PBE+D3(BJ) run on hexagonal Zr2Br3Cl3 (No. 189) finished: theoretical band gap E_g = 0.00 eV
r2SCAN+D3(BJ) run on rhombohedral InGaO3 (No. 161) finished: theoretical band gap E_g = 2.06 eV [experimental value: InGaO3 (β-Ga2O3 type, C2/m): band gap 3.3 eV (approximate)]
GGA-PBE run on orthorhombic Hg4S3Se (No. 38) (remark: doubtful) finished: average volume per atom = 28.0 Å³/atom
SevenNet-0 (machine-learned potential) run on tetragonal Sr2TiRuO6 (No. 123) finished: average volume per atom = 12.4 Å³/atom
PET-OMAD-S (machine-learned potential) run on rhombohedral SnGe (No. 166) finished: formation energy per atom = 0.10 eV per atom
r2SCAN+D3(BJ) run on IrO2, 2D slab, two layers, turned 180°, O over a deeper O finished: length of lattice vector a = 3.127 angstrom, mean NN distance = 2.018 angstrom, distance between the outermost atomic planes = 6.012 angstrom, distance between the centres of the two layers = 4.205 angstrom
PBE+D3(BJ) run on WSTe, 2D slab, two layers, turned 180°, S over Te (remark: doubtful: the gap is so narrow that the bands may be crossed or inverted) finished: theoretical band gap E_g = 0.09 eV
r²SCAN run on MoSTe, 2D slab (remark: doubtful) finished: ionization energy = 4.57 eV